DFT results

At the HSE06 on r2SCAN geometries level, an O atom (bonded to 2 In, 1 Ga and 1 Zn; 3.67 Å from the defect) at an O vacancy (charge 0; the missing O was bonded to 1 In, 1 Ga and 1 Zn; nearest metals In at 1.8 Å, Zn at 1.9 Å, Ga at 2.3 Å, In at 2.9 Å and In at 3.5 Å) in a-InGaZnO4 (remark: such values missed their lab check; a learned potential made the glass) shows a nuclear quadrupole coupling constant C_Q of ¹⁷O of 2.06 MHz.